antipolar orthorhombic (Pbca) Hf0.5Zr0.5O2 with Sc on 12.5% of the cation sites and W on 6.25% of the cation sites, stress-free, one quasi-random Hf13Zr13Sc4W2O64 cell | r2SCAN+rVV10 | effective coordination number of Sc: 6.8 | mean bond length of Sc: 2.163 Å | effective coordination number of Hf: 6.8 | mean bond length of Hf: 2.131 Å | effective coordination number of Zr: 6.7 | mean bond length of Zr: 2.140 Å